formula & symmetry & system & theory & remark & result & observed \\
\hline
tetragonal Sr2ZrTiO6 & P4/mmm & at a pressure of 12 GPa & PBEsol & doubtful & hole effective mass mh* harmonically averaged over directions 1.197 m₀ & - \\
rhombohedral B5P3As2 & R3m & (0001)-plane biaxial strain: +3% & SCAN & - & hole effective mass mh* harmonically averaged over directions 0.267 m₀; strain energy Es 27.56 meV per atom; mean in-plane stress (negative in compression) 11.33 GPa & - \\
orthorhombic Ag2PbGeTe4 & Ama2 & (001)-plane biaxial strain: -1.6% & r2SCAN & - & hole effective mass mh* harmonically averaged over directions 0.236 m₀; strain energy Es 2.608 meV per atom; mean in-plane stress (negative in compression) -0.787 GPa & - \\
MgSn2O5 & Cmcm & - & PBE & doubtful & hole effective mass mh* harmonically averaged over directions 1.647 m₀ & - \\
monoclinic SiO2 & C2 & - & PBE+D3 & doubtful & hole effective mass mh* harmonically averaged over directions 5.000 m₀ & - \\
Rb2S3 & Cmc21 & -0.5% biaxial strain in the (100) plane & LDA & doubtful: the differences between the cells may be largely numerical noise or rounding & hole effective mass mh* harmonically averaged over directions 3.011 m₀ & - \\
InSe & - & sheet, in-plane strain: -0.75%, biaxial & PBE & - & hole effective mass mh* harmonically averaged over directions 3.112 m₀; strain energy Es 1.184 meV per atom; mean in-plane stress (σxx + σyy)/2 (negative in compression) -0.499 N/m & - \\
Pb3STe2 & I4/mmm & - & r2SCAN & - & hole effective mass mh* harmonically averaged over directions 0.149 m₀ & - \\
monoclinic InGa2Al2N5 & Cm & - & LDA & doubtful & hole effective mass mh* harmonically averaged over directions 1.017 m₀ & - \\
orthorhombic WMoO6 & Amm2 & - & vdW-DF2 & doubtful & hole effective mass mh* harmonically averaged over directions 1.773 m₀ & - \\
zinc-blende GaP & F-43m & strained +3% in shear between [110] and [001] & PBEsol+D3(BJ) & - & hole effective mass mh* harmonically averaged over directions 0.220 m₀; strain energy Es 3.707 meV per atom; stress in shear 1.967 GPa & unstrained GaP (sphalerite, F-43m): hole mass 0.67 m_e \\
monoclinic WO3 & P21/c & +0.8% strain applied along the [001] axis & PBE & doubtful: the cells may differ in a second way, such as a distortion that only some of them made, so their differences needn't come from the stated change & hole effective mass mh* harmonically averaged over directions 1.642 m₀; strain energy Es 0.290 meV per atom; axial stress under uniaxial loading (tensile positive) 0.966 GPa & - \\
Al8AsPSb6 & Amm2 & +5.4% shear strain between [001] and [100] & r2SCAN & - & hole effective mass mh* harmonically averaged over directions 0.223 m₀; strain energy Es 11.22 meV per atom; stress in shear 2.430 GPa & - \\
orthorhombic MgZn4SeTe4 & Imm2 & - & PBE & - & hole effective mass mh* harmonically averaged over directions 0.231 m₀ & - \\
wurtzite SiC & - & - & PBEsol & - & hole effective mass mh* harmonically averaged over directions 0.721 m₀ & SiC (phase not stated): hole mass 1 m_e \\
orthorhombic Si2GeO6 & C222 & biaxially strained by +2% in the (010) plane, cell otherwise fixed & r2SCAN & doubtful & hole effective mass mh* harmonically averaged over directions 2.884 m₀ & - \\